Simulation summary

When CaTiPb2O6 (calcium titanium lead oxide) (space group F-43m) (constrained to the CaZrPb2O6 lattice) is calculated with r2SCAN, the median of the energy distribution of optical transitions is 5.353 eV.
We ran r2SCAN on Li3LaAs2 (lithium lanthanum arsenide) (space group P-3m1) and found that its median of the energy distribution of optical transitions is 3.565 eV.
When Sc2VAsO8 (space group Amm2) ((001) in-plane biaxial strain of +0.75%) is calculated with PBEsol, the median of the energy distribution of optical transitions is 6.948 eV, the E_strain is 0.698 meV per atom and the average in-plane stress (tensile positive) is 1.343 GPa.
When post-perovskite magnesium metasilicate (biaxially strained by -3% in the (001) plane, cell otherwise fixed) is calculated with PBEsol, the median of the energy distribution of optical transitions is 13.63 eV, the E_strain is 28.25 meV per atom and the average in-plane stress (tensile positive) is -19.22 GPa.
We ran r²SCAN+rVV10 on Pb3CdS4 (lead cadmium sulfide) (space group P-43m) and found that its median of the energy distribution of optical transitions is 4.680 eV.
We ran PBEsol on hafnium germanate (space group Cmmm) (biaxially strained by -3.6% in the (100) plane, cell otherwise fixed) and found that its median of the energy distribution of optical transitions is 9.875 eV, its E_strain is 59.40 meV per atom and its average in-plane stress (tensile positive) is -25.87 GPa.
We ran r2SCAN on LiAlSe2 (space group Cm) and found that its median of the energy distribution of optical transitions is 6.545 eV and its energy per atom referenced to the I-42d atomic arrangement is 135.9 meV per atom.
We ran HSE06+BSE on Sr2HfPtO6 (strontium hafnium platinum oxide) (space group Fm-3m) (pressurized to 5 GPa) and found that its median of the energy distribution of optical transitions is 7.423 eV.
When caesium lead bromide (space group P4/mbm) is calculated with PBEsol, the median of the energy distribution of optical transitions is 5.003 eV.
When SrSiF6 (space group R-3) is calculated with PBEsol, the median of the energy distribution of optical transitions is 16.70 eV.
When TaCoSi (tantalum cobalt silicide) (space group F-43m) is calculated with PBEsol, the median of the energy distribution of optical transitions is 3.192 eV.
When gurimite (barium orthovanadate) is calculated with r2SCAN, the median of the energy distribution of optical transitions is 7.985 eV.
When ordered CuIn0.5Ga0.5S2 (space group I-42m) is calculated with PBEsol, the median of the energy distribution of optical transitions is 4.150 eV.
We ran PBEsol on ScGeIO6 (space group P312) (remark: doubtful: the cell's symmetry or starting geometry may have kept it from a lower structure) and found that its median of the energy distribution of optical transitions is 5.808 eV.
When FrRbK2Cl4 (space group P2/m) is calculated with HSE06+BSE, the median of the energy distribution of optical transitions is 8.862 eV.
When Sc2AlNbO7 (scandium aluminum niobium oxide) (space group C2/m) (C2/m atomic arrangement with 0% mixed pairs) is calculated with PBEsol, the median of the energy distribution of optical transitions is 7.716 eV and the energy per atom referenced to the Cm atomic arrangement is 84.81 meV per atom.